Simulation summary

compound & space group & theory & remark & highest phonon wavenumber at q = 0 (without LO–TO splitting) [1/cm] \\
\hline
La2ScInO6 & P21/c & GGA-PBEsol & without LO-TO splitting & 628 \\
NbWMo2 & Cmm2 & PET-MAD-S 1.6 (machine-learned potential) & without LO-TO splitting & 219 \\
MgHgSeTe & R3m & GGA-PBEsol & without LO-TO splitting & 271 \\
GaVC2 & P63mc & PET-MAD-S 1.6 (machine-learned potential) & without LO-TO splitting & 852 \\
ordered Hg0.5Zn0.5S & P3m1 & GGA-PBEsol & without LO-TO splitting & 325 \\
MgCdZnTe3 & P63mc & GGA-PBEsol & without LO-TO splitting & 281 \\
ordered Zr0.2Ti0.8N & Immm & MACE-MPA-0 (machine-learned potential) & without LO-TO splitting & 591 \\
PdNiBi2 & P-3m1 & PET-OMat-S (machine-learned potential) & without LO-TO splitting & 198 \\